| formula | case | functional | remark | result |
|---|---|---|---|---|
| interstitial C near the interface of SiO2 on 4H-SiC(1-100) | 0.9 Å into the 4H-SiC from interface 1, bonded to 3 C at charge +2, bonded to 3 C + 1 Si at charge -4 | HSE06 | one site in one model; the defect moves or rebonds away from this site | net spin moment of the cell at charge -1 1 μB; minimum bond length at the C atom (C–C bond), charge state -1 1.482 Å; atomic charge of C in the intrinsic atomic orbital basis, charge state -1 -0.05 e; largest atomic Hirshfeld spin population, on C, charge state -1 0.31 μB |
| Cu_Se point defect in suspended monolayer 2H-WSe2 | - | HSE06 | such sites, shapes and spins missed their lab check | overall spin moment when the charge is -1 2 μB; minimum Cu–W distance for defect charge -1 2.59 Å; Cu Bader charge, charge state -1 0.00 e |
| vacant O site near the junction of SiO2 with the (111) surface of Si | 2.2 Å into the amorphous SiO2 from interface 2, at a site bonded to 2 Si | HSE06 | one site in one model | net spin moment of the cell at charge +1 1 μB; shortest Si–Si internuclear distance across the vacancy with defect charge q = +1 4.94 Å; largest atomic Hirshfeld spin population, on Si, charge state +1 0.64 μB |
| H interstitial near where Al2O3 meets the (0001) face of GaN | 3.5 Å into the GaN from interface 2, the N face, (000-1), of GaN against Al2O3, bonded to 1 N at charge +1, bonded to 3 Ga at charge -1 | HSE06 | one site in one model; its depth differs with its charge | net spin moment of the cell at charge -1 0.00 μB; shortest bond length of the H atom, to Ga, charge state -1 1.764 Å; atomic charge of H in the intrinsic atomic orbital basis, charge state -1 -0.23 e |